Simulation summary

Sn7Ag2Ca6 in C2/m | r²SCAN | volume 28.0 Å^3/atom
AlPdY4 in F-43m | r²SCAN | volume 26.3 Å^3/atom
C10H9N in P21/c | r²SCAN+rVV10 | volume 8.9 Å^3/atom
Ga4Sc2Ca in Immm | r²SCAN | volume 20.8 Å^3/atom
AuPdBaGe2 in P4/nmm | r²SCAN | volume 21.8 Å^3/atom
CuPdSrAs2 in I-4m2 | r²SCAN | volume 19.3 Å^3/atom
SnTe2 in P21/m | r²SCAN+rVV10 | volume 32.2 Å^3/atom
Ag2ZnC2O6 in R-3 | r²SCAN | volume 11.1 Å^3/atom
In2CuPd5 in Pbam | r²SCAN | volume 15.6 Å^3/atom
CrAl2Cl8 in Pca2_1 | r²SCAN+U+rVV10 | volume 25.5 Å^3/atom
Ag2K2SiS4 in Fddd | r²SCAN | volume 24.5 Å^3/atom
CoMgY2 in P4/mmm | r²SCAN | volume 24.0 Å^3/atom